Calculated properties

hexagonal Au3Sr7 in P63mc by HSEsol -> D(E) averaged from about 0.4 eV below to about 0.4 eV above E_F 0.657 states/eV per atom
Hg5SeTe4 in Cm, (010) surface, 4.6 Å film by PBEsol -> conduction band minimum below the vacuum level 3.80 eV
beta-Lu2Si2O7, Lu-site Hf, sublattice concentration 1/6 by HSE06 (remark: doubtful: it includes the strain energy of another functional's geometry) -> substitution energy 2.83 eV
trigonal InB2P2As in P3m1, As-site Sb, sublattice concentration 1/4 by r2SCAN -> substitution energy 0.76 eV
orthorhombic CoIr3 in Imm2, (100)-oriented surface, 4.0 Å slab by r2SCAN (remark: doubtful: it includes the strain energy of another functional's geometry) -> surface energy γ 2.97 J/m2
CsCl-type InPd, Pd-site Mn, sublattice concentration 1/16 by LDA (remark: doubtful) -> total magnetic moment per cell 2.804 Bohr magnetons
trigonal Hf4CN3 in P-3m1, (10-10)-oriented surface, 8.2 Å slab by PBEsol -> E_vac − E_F 3.54 eV
tetragonal Sn2Ni4Ca in I4/mcm by r2SCAN -> D(E) averaged from about 0.4 eV below to about 0.4 eV above E_F 0.642 states/eV per atom